[r²SCAN] TiYLa₂ in Pmmm: cell volume per atom = 30.3 Å³/atom
[r2SCAN+rVV10] In6AlP4As3 in R3m: CBM effective mass = 0.07 m0